DFT results

| Compound | Symmetry | Functional | Result | measured |
|---|---|---|---|---|
| stannite Cu2CdSnSe4 | I-42m | PBEsol | mass density 5.83 g/cm3; decomposition energy ΔEd (compound minus competing phases) 14 meV/atom; DOS at EF 0.01 per eV per atom | density 5.78 g/cm³ (tetragonal, calculated from X-ray cell) |
| ordered AgIn₀.₅Ga₀.₅Te₂ | I4̄ | r²SCAN+rVV10 | mass density 5.94 g/cm3; decomposition energy ΔEd (compound minus competing phases) 1 meV/atom; E_coh per atom 3.05 eV atom⁻¹ | - |
| TiGeSi | C2/c | LDA | mass density 5.75 g/cm3; decomposition energy ΔEd (compound minus competing phases) 24 meV/atom; DOS at EF 0.37 per eV per atom | - |
| Ba₃SiS₅ | Pnma | r²SCAN+rVV10 | mass density 4.12 g/cm3; decomposition energy ΔEd (compound minus competing phases) -18 meV/atom; E_coh per atom 5.04 eV atom⁻¹ | density 4.04 g/cm³ (X-ray diffraction) |
| Ca₈Y₇Bi₈AlSe₃₂ | Cm | HSEsol | mass density 5.52 g/cm3 | - |
| Cd₂InBi₅ | C2/m | r²SCAN+rVV10 | mass density 9.36 g/cm3; decomposition energy ΔEd (compound minus competing phases) 107 meV/atom; E_coh per atom 2.16 eV atom⁻¹; DOS at EF 0.46 per eV per atom | - |
| Ba2IrO3 | Immm | r2SCAN | mass density 8.17 g/cm3; decomposition energy ΔEd (compound minus competing phases) 63 meV/atom; E_coh per atom 5.41 eV atom⁻¹; DOS at EF 0.27 per eV per atom | - |
| Gd₂Ru₂O₇ | Fd3̄m | r2SCAN | mass density 7.79 g/cm3; decomposition energy ΔEd (compound minus competing phases) -14 meV/atom; E_coh per atom 6.08 eV atom⁻¹ | - |
| CrAl15Sb12As4 | R3m | HSEsol | mass density 4.23 g/cm3; decomposition energy ΔEd (compound minus competing phases) 72 meV/atom | - |
| Sr4Sn2Se9 | Pbam | r²SCAN+rVV10 | mass density 5.18 g/cm3; decomposition energy ΔEd (compound minus competing phases) 4 meV/atom; E_coh per atom 4.07 eV atom⁻¹ | density 5.2 g/cm³ (orthorhombic, 200 K, X-ray density) |
| B2 SrCd | - | r2SCAN | mass density 5.03 g/cm3; decomposition energy ΔEd (compound minus competing phases) -15 meV/atom; E_coh per atom 1.77 eV atom⁻¹; DOS at EF 0.69 per eV per atom | - |
| LaNbGe₃ | P6₃/mmc | r²SCAN+rVV10 | mass density 7.25 g/cm3; decomposition energy ΔEd (compound minus competing phases) -26 meV/atom; E_coh per atom 5.33 eV atom⁻¹; DOS at EF 0.51 per eV per atom | - |